* molybdenite (molybdenum disulphide) [P63/mmc], V(S)-V(Mo) pair, 2H polytype, at the measured lattice, charge 0, atom: S with 2 Mo at 2.35 to 2.36 Å, 2.5 Å from the defect: HSE06 ΔSCF on r²SCAN geometries (remark: such values missed their lab check, which had only other elements) E_B(S 2p) − E_B(S 2p, perfect crystal) -1.13 eV